Simulation summary

Calculations on MoPb₂ (space group P6₂22) with r²SCAN yield a theoretical bandgap energy of 0.0 eV.

With r²SCAN, we obtain for ordered WGe₀.₅Si₁.₅ (space group Pm) (under uniaxial strain of +3% in the [001] direction, other dimensions fixed) an electronic density of states near the Fermi level (within about 0.4 eV) of 0.132 states/eV per atom, a strain energy of 17.16 meV per atom and a uniaxial tensile stress (negative in compression) of 12.77 GPa.

With rev-vdW-DF2, we obtain for Sn₄SSe₂Te (space group Pm) a harmonic mean of the directional hole effective masses of 0.267 m₀.

With PBEsol, we obtain for In₄B₂P₃Sb₂As (space group Cm) an average volume per atom of 21 A^3/atom.

Calculations on YLaSiGeO₇ (space group P1) (ε_biax = +1.2% in the (010) plane) with PBEsol yield a m_e* of 0.50 m₀.

Calculations on Ge2SSe (space group Pmn21) with rev-vdW-DF2 yield an average volume per atom of 22 A^3/atom.

With PBEsol, we obtain for Hf3ZrO8 (space group Pmm2) a longest center-to-vertex distance in the O coordination polyhedron of 2.072 Å.

With PBEsol, we obtain for CoAu₂Ag (space group C2/m) a theoretical bandgap energy of 0.0 eV.

Calculations on In2GaP2Bi (space group P3m1) (-1.5% biaxial strain in the (0001) plane, other dimensions held) with MS2 yield an electronic density of states near the Fermi level (within about 0.2 eV) of 0.027 states/eV per atom.

Calculations on Ta₃VO₁₀ (space group Pm) with vdW-DF-C09 yield a formation energy per atom of -2.9 eV atom⁻¹.

With PBE, we obtain for Mg₂SnSiO₆ (space group R3) (uniaxial strain ε = +1.2% along [0001]) an average lateral strain of -0.168 %.

With PBEsol, we obtain for RuCuGa₆ (space group P-6m2) (remark: doubtful) an electronic density of states near the Fermi level (within about 0.2 eV) of 0.400 states/eV per atom.